Calculated properties

Compound, Symmetry, System, Method, Remark, Result
Pb3Ti2SnO9, "P4mm, tetragonal", "+1.5% biaxial strain in the (001) plane, other dimensions held", PBEsol, -, energy relative to the unstrained structure 5.638 meV/atom; average of the two in-plane principal stresses (tension taken as positive) 4.933 GPa
CdHgSSe, "R3m, rhombohedral", +2.4% uniaxial strain along [0001], LAK, -, "energy relative to the unstrained structure 3.305 meV/atom; uniaxial stress (+ tensile, − compressive) 1.586 GPa"
In5P4As, "I-4m2, tetragonal", +1.5% biaxial strain in the (001) plane, PBE+D4, -, energy relative to the unstrained structure 2.938 meV/atom; average of the two in-plane principal stresses (tension taken as positive) 1.169 GPa
Sr2RuNbO6, I4/m, "-3% uniaxial strain along [110], other dimensions held", MACE-MPA-0 (machine-learned potential), -, "energy relative to the unstrained structure 9.409 meV/atom; uniaxial stress (+ tensile, − compressive) -8.175 GPa"
HfSnGe4Si2O16, "Cm, monoclinic", -1% biaxial strain in the (100) plane, PBEsol, -, energy relative to the unstrained structure 3.386 meV/atom; average of the two in-plane principal stresses (tension taken as positive) -5.121 GPa
YAg4In, "F-43m, cubic", -1% biaxial strain in the (001) plane, LDA, -, energy relative to the unstrained structure 1.839 meV/atom; average of the two in-plane principal stresses (tension taken as positive) -1.585 GPa
SnGe3Si8, "P3m1, trigonal", -1.2% biaxial strain in the (0001) plane, PBEsol, -, energy relative to the unstrained structure 3.799 meV/atom; average of the two in-plane principal stresses (tension taken as positive) -2.361 GPa
zinc-blende GaBi, "F-43m, cubic", -2% biaxial strain in the (110) plane, PET-MAD-S 1.6 (machine-learned potential), -, energy relative to the unstrained structure 7.316 meV/atom; average of the two in-plane principal stresses (tension taken as positive) -1.921 GPa
SrCa2F6, P-3m1, "-3.6% biaxial strain in the (0001) plane, other dimensions held", PBE, -, energy relative to the unstrained structure 21.39 meV/atom; average of the two in-plane principal stresses (tension taken as positive) -6.952 GPa
CdZn5O6, "Cm, monoclinic", +1.2% biaxial strain in the (100) plane, LDA, doubtful, energy relative to the unstrained structure 2.215 meV/atom
NbMoRuCo, Pmmm, +1.2% biaxial strain in the (001) plane, PBE, doubtful, energy relative to the unstrained structure 2.928 meV/atom
TaNbO5, "P2/m, monoclinic", -0.75% biaxial strain in the (001) plane, PET-MAD-S 1.6 (machine-learned potential), -, energy relative to the unstrained structure 1.123 meV/atom; average of the two in-plane principal stresses (tension taken as positive) -1.506 GPa
Cd3Be3S5Se, "P3m1, trigonal", +1% uniaxial strain along [0001], PET-MAD-S 1.6 (machine-learned potential), -, "energy relative to the unstrained structure 0.841 meV/atom; uniaxial stress (+ tensile, − compressive) 1.364 GPa"
BaSrZr2O6, "P4/mmm, tetragonal", +1.6% uniaxial strain along [001], MACE-MPA-0+D3(BJ) (machine-learned potential), -, "energy relative to the unstrained structure 3.192 meV/atom; uniaxial stress (+ tensile, − compressive) 4.204 GPa"
SiO2, "Pna2_1, orthorhombic", +3.6% uniaxial strain along [010], non-SCC DFTB (tight binding), -, "energy relative to the unstrained structure 2.697 meV/atom; uniaxial stress (+ tensile, − compressive) 1.734 GPa"
Au2CuSn3, C2/m, -1% uniaxial strain along [010], PBEsol, doubtful, energy relative to the unstrained structure 0.207 meV/atom
Ni4SiGe3, "Pm, monoclinic", +2% uniaxial strain along [010], PBE, doubtful, energy relative to the unstrained structure 0.953 meV/atom
VSnS4, -, "sheet, +1.5% biaxial strain in its plane", PET-OMat-S (machine-learned potential), -, energy relative to the unstrained structure 4.126 meV/atom; avg. in-plane σ2D (tension > 0) 1.170 N/m
FeCo2NiB4, "Pm, monoclinic", "-4.5% biaxial strain in the (100) plane, other dimensions held", MACE-MPA-0 (machine-learned potential), -, energy relative to the unstrained structure 66.02 meV/atom; average of the two in-plane principal stresses (tension taken as positive) -33.68 GPa
Hf2GeSiO8, I-4, +1% biaxial strain in the (100) plane, MACE-MPA-0 (machine-learned potential), -, energy relative to the unstrained structure 2.368 meV/atom; average of the two in-plane principal stresses (tension taken as positive) 3.605 GPa
SrLaGaO4, I4mm, +1.5% biaxial strain in the (110) plane, vdW-DF-cx, -, energy relative to the unstrained structure 5.237 meV/atom; average of the two in-plane principal stresses (tension taken as positive) 4.050 GPa
RbYCr2O6, "P4/mmm, tetragonal", "-3.6% uniaxial strain along [100], other dimensions held", RPBE, doubtful: it includes the strain energy of another functional's geometry, energy relative to the unstrained structure 25.78 meV/atom
calcite CaCO3, "R-3c, rhombohedral", +0.75% shear strain between [1-100] and [0001], LAK, -, energy relative to the unstrained structure 0.093 meV/atom; shear stress 0.325 GPa
In3GaSe3S, "P3m1, trigonal", +1% biaxial strain in the (0001) plane, SevenNet-l3i5+D3(BJ) (machine-learned potential), -, energy relative to the unstrained structure 1.556 meV/atom; average of the two in-plane principal stresses (tension taken as positive) 0.888 GPa